DFT results

compound; symmetry; case; functional; remark; defect pairing energy (negative when pairing is favourable) [eV]
Li₄Mn₂Br₇Cl; P1, no. 1; dopants close together; HSEsol; doubtful: it includes the strain energy of another functional's geometry; -0.003
Ca₂Mg₂₅Sc₁₈Ru₉; Cm, no. 8; dopants close together; PET-OMAD-S (machine-learned potential); -; 0.303
Ca₂In₄O₇N; P1, no. 1; middle dopant pair; r2SCAN; doubtful: it includes the strain energy of another functional's geometry; 0.067
Mg₂Zn₅FeSe₄Te₄; P3m1, no. 156; far configuration; SevenNet-l3i5 (machine-learned potential); doubtful: the cells may differ in a second way, such as a distortion that only some of them made, so their differences needn't come from the stated change; -0.028
Na2Tl6TeBr7; Cm; middle pair; r2SCAN; -; -0.655
In₁₅Ga₉Te₁₂As₂Se₁₀; Cm, no. 8; dopants close together; LDA; doubtful: it includes the strain energy of another functional's geometry; -0.182
InAg₈Te₆; P1, no. 1; far configuration; PET-OMAD-S (machine-learned potential); doubtful: the cells may differ in a second way, such as a distortion that only some of them made, so their differences needn't come from the stated change; 0.005
La₆Sc₃Pd₂Ir₁₀Sb₉; P2, no. 3; far configuration; HSE06; doubtful: it includes the strain energy of another functional's geometry; 0.069
In₂Ga₅GeP₂As₆; P1, no. 1; dopants close together; r2SCAN+D3(BJ)-ATM; doubtful: the reference from which the result counts may be unsound; -0.085
Mg₄Pd₉AuP₄; Cmmm, no. 65; middle dopant pair; PBEsol; doubtful; 0.007
ScAg3As2O7N; P1; middle pair; r2SCAN; doubtful: the reference from which the result counts may be unsound; -0.467
Mn₂₇Co₂; Cm, no. 8; dopants close together; MEAM (force field); -; -0.460